{"formula": "solid Mn2(C7H12N3)2(C5H5)2 (C7H12N3 has SMILES C1CN=C2[N-]CCCN2C1)", "case": "molecular crystal, space group P-1, Z = 1 in the primitive cell", "xc": "rev-vdW-DF2", "remark": "the crystal's bond lengths may be wrong, to judge by measurements", "dens. [g/cm3]": 1.440, "lowest non-acoustic phonon frequency at the Gamma point [cm⁻¹]": 31}
{"formula": "zirconium trialuminide", "sg": "I4/mmm", "case": "unsupported (001) film with a thickness of 5.38 nm, made, D0₂₃-type film of 37 atomic planes, Al termination on both sides, surface cut 2.14 Å above the first Al/Zr plane beneath, T = 300 K, I ∥ [010], resolved by projection on atom-centred spheres", "xc": "DFT (r2SCAN)", "relative contribution of atomic layer 19 from the top (aluminum) to the ballistic conductance [%]": 1.3}
{"formula": "a shorted capacitor of wurtzite Al0.86B0.14N (0001) between Pt(111) electrodes", "case": "8 cation planes thick, ordered alloy with zigzag chains of the rarer cation, fcc Pt strained to fit the film, abrupt single-domain model", "xc": "LDA on r²SCAN+rVV10 geometries", "remark": "not checked against measurements; an electrode reconstructed", "internal electric field along the film normal (positive along the polarization) [MV/cm]": -0.4}
{"formula": "bare tetragonal SrTiO3(001), SrO-ended", "case": "ordered monolayer of the amine C10H6F17N (R-NH2 → RNH2*, R = 1H,1H,2H,2H-perfluorodecyl), packing density 1.65 molecules/nm², 1 per supercell", "xc": "rev-vdW-DF2", "remark": "not checked against measurements", "reaction energy per molecule relative to the uncoated surface and gas-phase molecules (negative = favorable) [eV]": -1.44, "ΔE_rxn per unit area (vs uncoated surface + gas, negative if exothermic) [eV/nm²]": -2.4}
{"formula": "Hf-substituted InP (F-43m, 3.12% Hf occupancy on the In site, 6.1×10²⁰ cm⁻³)", "case": "neutral dopants periodically arranged on sites of -43m symmetry, undoped lattice constants from r2SCAN+rVV10", "xc": "DFT (r2SCAN)", "remark": "not checked against measurements", "mean radius R_1 of the first coordination shell of Hf [Å]": 2.507, "distance of Hf from the ideal lattice position [Å]": 0.00, "total moment μ_tot per dopant [μ_B]": 0.93, "mean undoped-host bond length at the substitution site [Å]": 2.549}
{"formula": "monoclinic zirconium dioxide", "case": "defect pair of O-site Cl and Zr-site Mg (Cl_{O}–Mg_{Zr}), charge -2, spin 1/2, on the O site with 3 Zr at a mean 2.09 Å, about C1 symmetry, nucleus: Mg with 5 O at 1.97 to 2.25 Å and 1 Cl at 2.35 Å, part of the defect, 4.63 Å from the atom with the most spin", "xc": "PBEsol on HSE06 geometries", "magnesium-25 quadrupole coupling constant eQV_zz/h [MHz]": -5.15, "Voronoi spin population of the atom [electrons]": 0.000}
{"formula": "gallium arsenide", "sg": "F-43m", "case": "O_i at the Ga core of the vacancy-type Frank partial, b = 1/3⟨111⟩, ξ = ⟨110⟩, SF plane (111), best core geometry from the search, supercell length 16.0 Å per defect along the line", "xc": "DFT (r2SCAN)", "nearest-neighbor distance of O in bulk, q = 0 [Å]": 1.75, "Löwdin charge of O in the bulk, charge state 0 [e]": -0.73, "V_rel in bulk (charge state 0) [Å^3]": 13.2}
{"formula": "the reaction Si2H6* → 2 SiH3* on Si-terminated tetragonal MoSi2(112) precovered with 6.5 Br per nm²", "case": "1.24 nm² cell", "xc": "harmonic transition-state theory on r²SCAN+rVV10//rev-vdW-DF2", "remark": "the same calculation in rev-vdW-DF2 missed its lab check on clean surfaces' barriers; the surface itself rearranges; the layer has a lower arrangement that the search missed; DFT didn't follow the whole path", "log10 of the forward rate constant in s⁻¹ at 200 °C": -7.8, "log10 of the forward rate constant in s⁻¹ at 300 °C": -4.6, "log10 of the forward rate constant in s⁻¹ at 400 °C": -2.3}
{"formula": "Zr3Al", "sg": "Pm-3m", "case": "defect pair of O at an interstitial site and a missing Zr atom (O_{i}–v_{Zr})", "xc": "RPBE + defect scattering theory", "remark": "not checked against measurements", "residual resistivity per atomic percent in the dilute limit [μΩ cm per at.%]": 46.2}
{"formula": "titanium nitride", "sg": "Fm-3m", "case": "periodically ordered alloy containing 1 Zr_Ti per 8 Ti lattice sites, neutral Ti7ZrN8 cell of symmetry Fm-3m, in tension along [100], other stresses relaxed", "xc": "DFT (r2SCAN)", "transverse strain ε_[010] under an applied tensile strain of 15% [%]": -2.1, "transverse strain ε_[010] under an applied tensile strain of 17.5% [%]": -2.5, "transverse strain ε_[010] under an applied tensile strain of 20% [%]": -2.7}
{"formula": "fluorinated wurtzite ZnO(10-10), with 11.9 F per nm²", "case": "ligand transfer F* + SiBr(CH3)3 → Br* + SiF(CH3)3, which hands Br to a top Zn atom (originally bonded to 4 F and 1 O), 1.34 nm² cell", "xc": "ωB97M-V//r²SCAN+rVV10", "remark": "r2SCAN+rVV10 missed its lab check on barriers; the barrier may be largely the molecule's release from another site; the surface is metastable, as it has a lower form", "activation barrier relative to the adsorbed state [eV]": 0.56, "apparent activation barrier relative to the separated reactants [eV]": -0.16, "reverse barrier height referenced to the adsorbed products [eV]": 1.16}
{"formula": "monoclinic hafnia", "case": "defect pair of Hf-site Nb and N at an interstitial site (Nb_{Hf}–N_{i}), defect charge +1, electron spin 1/2, point symmetry ~C1", "xc": "r²SCAN on HSE06 geometries", "remark": "this charge is never the stable one", "integrated spin density summed over all Hf sites [electrons]": 0.02, "integrated spin density summed over all N sites [electrons]": 0.54, "integrated spin density summed over all Nb sites [electrons]": -0.02, "integrated spin density summed over all O sites [electrons]": 0.47}
{"formula": "substitutional Na on the Zr site in amorphous ZrB2", "case": "site-averaged", "xc": "RPBE on r²SCAN geometries", "remark": "not checked against measurements; a learned potential made the glass; sites were chosen for an easy hop of the host's atom", "attractive interaction energy with a neighbouring Zr vacancy (negative if repulsive) [eV]": 0.19, "vacancy-mediated migration barrier into an adjacent Zr vacancy [eV]": 0.42, "activation energy of the vacancy hop relative to that of Zr itself (difference in barriers minus vacancy binding) [eV]": -1.25}
{"formula": "hafnium diboride", "sg": "P6/mmm", "case": "vacancy-mediated migration of Ni, replacing hafnium, with a hafnium-site vacancy as its partner", "xc": "DFT (r2SCAN)", "remark": "this method missed its lab check; may not be converged with the cell's size; a lower path may be missing", "Q at fixed vacancy concentration [eV]": 4.65}
{"formula": "F_O defect in a-In-Zn-O (In/Zn = 5/1)", "case": "at the oxygen site whose three bonds to indium measured 2.04, 2.11 and 2.15 Å before defect formation", "xc": "DFT (r2SCAN)", "remark": "a learned potential made the glass; not checked against measurements; one site in one model", "Fermi level, counted upwards from the conduction band minimum, at which the ion takes two electrons and parts into a neutral O vacancy and a distant ion (charge +1) [eV]": 1.15}
{"formula": "gaseous Se(NEt2)(OH)⁺", "case": "doublet, cation of: (diethylamido)(hydroxo)selenium", "xc": "ωB97X-D3(BJ)", "remark": "the ion is at best metastable", "Hirshfeld charge of the selenium atom [e]": 0.49, "diethylamido (NEt2) Hirshfeld group charge [e]": 0.48, "sum of Hirshfeld atomic charges over the OH ligand [e]": 0.03, "Se Hirshfeld spin population": 0.39, "Hirshfeld spin population of the diethylamido group": 0.57, "spin population (Hirshfeld) of the hydroxido ligand": 0.04}
{"formula": "aqueous Ti(OH)F2-OTi(OH)3 + HF2⁻ reaction (Ti–O cleavage, TiO2 cluster model)", "case": "with 3 extra explicit water molecules and 1 M etchant, route where the new group first attaches to the metal", "xc": "PBE0-D3(BJ)/SMD//B3LYP-D4", "remark": "this method missed its lab check; the metal has fewer neighbors than in many solids, so may react far more easily than its film; the metal may hold too few waters; ωB97M-V's barriers on metals are below measured ones; forms with a further bridge, which can be much lower, were left out", "Δ‡G at 25 °C (greatest increase from the reactants or any preceding local minimum) [kJ/mol]": 58.2, "common logarithm of the transition-state theory (TST) rate per bond per second in 1 molar etchant at 25 °C": 2.6}
{"formula": "interstitial Ga in amorphous Ta2O5", "case": "charge q = +3, E_F − E_VBM = E_g/2, mean of the per-cell minimum-energy sites", "xc": "r²SCAN+rVV10 on r²SCAN geometries", "remark": "not checked against measurements; a learned potential made the glass", "solution energy with bulk gallium as the reference state [eV]": -2.57, "incorporation energy relative to an isolated Ga atom [eV]": -5.60}
{"formula": "Zn substituting for Hf near the a-HfO2/a-InGaZn4O7 interface", "case": "1.0 Å inside a-HfO2 from interface #2, 7 oxygen neighbours, Fermi level at the amorphous InGaZn4O7 VBM, relative to bulk hcp Zn and hcp Hf", "xc": "HISS", "remark": "one site in one model; includes a wider rearrangement of the stack; a hybrid's energy for a metal is a doubtful reference; not checked against measurements", "defect formation energy E_f for q = +1 [eV]": 8.02}
{"formula": "amorphous phase of In-Ga-Zn-O with 2:3:1 cation stoichiometry", "case": "O atom (bonded to 2 In and 2 Ga; 3.52 Å from the defect) at an O vacancy (charge +2; the missing O was bonded to 4 In; nearest metals In at 2.2 Å, In at 2.4 Å, In at 2.6 Å, Ga at 2.7 Å and In at 2.8 Å)", "xc": "LAK on r²SCAN geometries", "remark": "such values missed their lab check; a learned potential made the glass; the sign means little, as η is near 1", "¹⁷O quadrupole coupling constant (C_Q) [MHz]": 2.65}
{"formula": "LaCl3 in its bulk form", "sg": "P63/m", "case": "etch reaction LaCl3(s) + N2H4(g) → LaCl3(N2H4)(g)", "xc": "RPBE//r²SCAN+rVV10", "remark": "only r2SCAN+rVV10 has a lab check's verdict", "overall reaction energy, normalized per atom removed [eV]": 0.59}
{"formula": "GaAlAs2 (P-4m2) with Be on 12.5% of the Ga sites (1.4×10²¹ cm⁻³)", "case": "ordered alloy, periodic array of neutral dopants, at the undoped r2SCAN lattice, no spin-orbit coupling", "xc": "TASK on r²SCAN geometries", "remark": "not checked against measurements", "p/N_A": 1}
{"formula": "adsorbed CH2CHNH2 on Al-terminated Ni2Al3(10-11)", "xc": "optB88-vdW//rev-vdW-DF2", "remark": "the same calculation in rev-vdW-DF2 missed its lab check", "adsorption energy E_ads (negative = bound) [eV]": -2.35, "ΔE_form with CH4, NH3 and H2 gases as the energy reference [eV]": 0.41}
{"formula": "InGaZnO4", "sg": "P2/m", "case": "Li on Zn's site next to interstitial F, Ga and Zn ordered in rows, charge +1, spin 3/2, about C1 symmetry, nucleus: Ga with 5 O at 1.85 to 2.07 Å, 4.31 Å from the atom with the most spin", "xc": "DD-PBE0 on HSE06 geometries", "⁶⁹Ga quadrupole coupling constant [MHz]": 10.8, "Voronoi spin population of the atom [electrons]": -0.013}
{"formula": "a shorted capacitor of wurtzite Al0.67Sc0.33N (0001) between Mo(110) electrodes", "case": "8 cation planes thick, ordered alloy with zigzag chains of the rarer cation, bcc Mo strained to fit the film, abrupt single-domain model, with 1/3 N added for each outermost cation at its top interface, polarized away from the top interface", "xc": "RPBE on r²SCAN+rVV10 geometries", "remark": "not checked against measurements; an electrode reconstructed", "internal electric field along the film normal (positive along the polarization) [MV/cm]": 1.4}
{"formula": "C-doped GaAlAs2 (P-4m2, 6.25% of Ga sites substituted, 6.8×10²⁰ cm⁻³)", "case": "periodically doped ordered alloy, neutral impurities, r2SCAN cell parameters from before doping, excluding SOC", "xc": "LAK on r²SCAN geometries", "remark": "not checked against measurements", "total moment μ_tot per dopant [μ_B]": 0.79, "on-site magnetic moment of carbon [μ_B]": 0.10, "spin moment on the atoms adjacent to C [μ_B]": 0.16}
{"formula": "clean (100) surface of germanium with p(2×2) ordering of buckled dimers", "case": "surface Ge atom (bonded to 3 Ge, and to C of the adsorbate; 0.4 Å below the adsorbate-free surface's top heavy atom) beside the adsorbed product of the step AlMe2(OiPr) → AlMe(OiPr)* + Me*, surface concentration Γ = 0.78 nm⁻²", "xc": "r²SCAN ΔSCF on r²SCAN+rVV10 geometries", "remark": "its lab check passed, but had no case like this; a 3p hole stands in for the 3d one; the product may have lower forms", "Ge 3d5/2 BE (vs. E_vac of the adsorbate-free surface, one-point calibration to experiment) [eV]": 33.81, "germanium 3d5/2 core-electron binding energy shift (ΔCEBE) from the same level in the substrate [eV]": 0.01, "ΔBE_initial(Ge 3d5/2) vs. substrate peak [eV]": -0.16, "ΔBE_final(Ge 3d5/2) vs. substrate peak [eV]": 0.17}
{"formula": "niobium diffusing along a symmetric Σ3 (111)[1-10] tilt grain boundary in BCC molybdenum", "xc": "DFT (r2SCAN)", "remark": "this method missed its lab check", "E(substitutional Nb) − E(most stable Nb state there) [eV]": 0.00, "energy difference between the substitutional Nb–vacancy pair on Mo sites and the most stable state of Nb there [eV]": 0.83, "E(Nb interstitial or interstitialcy) − E(most stable Nb state there) [eV]": 0.90}
{"formula": "a-SiO_x with x = 1.75 (simulation cell: Si40O70)", "case": "reaction Si-Si + HBr → Si-Br + H-Si of one molecule with one Si-Si bond, representative site, bond length 2.32 Å, first shell of attacked Si: 3 O + 1 Si, first shell of leaving Si: 2 O + 2 Si at 106°, 106°, 117° to the bond", "xc": "PBE0-D3(BJ) on r²SCAN+rVV10 geometries", "remark": "barely checked against measurements; the glass is a bond-switching model; other bonds change too; probably about 0.2 eV too low, to judge by coupled cluster on molecules", "energy of the activated complex relative to the free gas and the bare glass [eV]": 2.90, "energy barrier relative to the most stable pre-reaction complex at the bond [eV]": 1.20}
{"formula": "copper", "sg": "Fm-3m", "case": "atomic boron adsorbed on the (111) surface, surface: vicinal (557) (no reconstruction), step: type A (close-packed, square microfacet), terrace width: 12.4 Å, coverage: 1 B per 7.6 Å of step, site: terrace-center fcc, coordination: 3 terrace Cu", "xc": "DFT (PBEsol)", "remark": "converged only to about 0.04 eV", "WF shift vs. the pristine surface [eV]": 0.09}
{"formula": "electron-attachment-induced CO loss from gas-phase Cr(C6H6)(CO)3 giving Cr(C6H6)(CO)2⁻", "xc": "B2GP-PLYP-D3(BJ)//ωB97X-D3(BJ)", "remark": "not checked against measurements; the double hybrid and the other functionals disagree; spin-contaminated", "thermodynamic threshold energy at 0 K [eV]": 2.61}
{"formula": "wurtzite GaN", "sg": "P63mc", "case": "Mn on Ga's site next to interstitial F, charge +1, spin 1, about Cs symmetry, nucleus: Ga with 4 N at 1.93 to 2.01 Å, 3.24 Å from the atom with the most spin, mean of 2 alike", "xc": "r²SCAN on HSE06 geometries", "remark": "may be spin-contaminated", "⁶⁹Ga quadrupole coupling constant [MHz]": 17.5, "Voronoi spin population of the atom [electrons]": 0.009}